PET-OMAD-S (machine-learned potential) run on Mo₃IrPt₂(001) surface [P2/m], 13.3 Å thick finished: specific surface energy = 2.38 J/m^2
r²SCAN-L run on Sr2GaSbP [P21/m], (010) surface, 8.8 Å film (remark: doubtful: it includes the strain energy of another functional's geometry) finished: specific surface energy = 0.50 J/m^2
DFT (PBEsol) run on V₄InGaC₂(11-20) surface [P-6m2], 5.9 Å thick finished: specific surface energy = 2.72 J/m^2
DFT (PBEsol) run on Fe₂CoB₂(101) surface [P4/mbm], 5.0 Å thick finished: specific surface energy = 3.22 J/m^2